Simulation summary

amorphous Zn54In35W11 oxide by r2SCAN with HSE06's shift (remark: a learned potential made the glass) -> refractive index at 633 nm 2.101
amorphous Sn78Si22 oxide by r2SCAN with HSE06's shift (remark: a learned potential made the glass) -> refractive index at 633 nm 1.944